orthorhombic Na2SnI4 (space group #65) by DD-r²SCANH → calculated band gap 3.68 eV
rhombohedral Cs4Na4Tl4Bi3Sb (space group #160) by PBEsol+D3(BJ) (remark: doubtful: it includes the strain energy of another functional's geometry) → formation energy -0.31 eV/atom
Mg2ZnN2 (space group I4/mmm), (110) surface, 13.3 Å film by r2SCAN → ionization potential 4.45 eV
monoclinic SrAu3Si2 (space group #12), (100) surface plane, film 7.3 angstroms in thickness by r2SCAN → work function 3.37 eV